First-principles data

| Formula | Case | Functional | Remark | Result |
|---|---|---|---|---|
| MgO(100) (clean surface) | Hf atom (in a molecule with no bond to the surface; bonded to 3 N and 5 C) of intact adsorbed HfCp(NMe2)3, θ = 0.71 nm⁻² | r2SCAN on r2SCAN+rVV10 geometries | - | ground-state q_Bader(Hf) 2.29 e; net Bader charge of the core-ionized hafnium atom, core-hole charge included 2.22 e; number of electrons gained by the adsorbate on core-hole formation from Bader analysis, which overestimates the charge transfer 0.13 |
| amorphous indium-gallium oxide (2:1 In:Ga) | O atom (bonded to 3 In and 1 Ga; 3.23 Å from the defect) at an O vacancy (charge 0; the missing O was bonded to 2 In and 2 Ga; nearest metals Ga at 1.6 Å, In at 2.1 Å, Ga at 2.2 Å, In at 2.4 Å and Ga at 3.4 Å) | LAK on r2SCAN geometries | such values missed their lab check; a learned potential made the glass; the structure isn't a minimum in HSE06 | ¹⁷O QCC (C_Q) 2.93 MHz |
| bilayer of boron phosphide on WSSe (Se-W-S from the bottom) in AbA Bc stacking | stacking listed bottom to top, anions in uppercase, layers strained to a common in-plane lattice constant | HSE06 on r2SCAN+rVV10 geometries | not checked against measurements | absolute K-point VBM position (referenced to the vacuum above) -5.492 eV; proportion of the valence-band-edge state localised in layer 1 from the bottom 2 %; proportion of the valence-band-edge state localised in layer 2 from the bottom 98 %; E_C(K) − E_vac,top -4.195 eV; contribution of layer 1 from the bottom to the conduction band minimum 6 %; contribution of layer 2 from the bottom to the conduction band minimum 94 % |
| wet-etch step in which HBr in water breaks the Cd-Se bond of the CdSe cluster model Cd(OH)(H2O)2-SeH | route starting with metal binding of the new group, in 1 M pre-associated etchant with 3 extra explicit solvent waters | LC-ωPBE-D3(BJ)/SMD//B3LYP-D4 | this method missed its lab check; includes the metal's uptake of water; the metal may hold too few waters | G(reactant complex) − G(separated reactants) at 25 °C -69.4 kJ/mol; Gibbs free energy of the first transition state (Cd-Br bond formation) relative to the separated reactants at 25 °C -62.6 kJ/mol; Gibbs free energy change from the separated reactants to the bond-intact intermediate bearing a new non-water ligand on the metal center at 25 °C -89.5 kJ/mol; Gibbs free energy of TS2 (Cd–Se bond cleavage) relative to the separated reactants at 25 °C -39.2 kJ/mol; Gibbs free energy change from the separated reactants to the product complex at 25 °C -45.7 kJ/mol |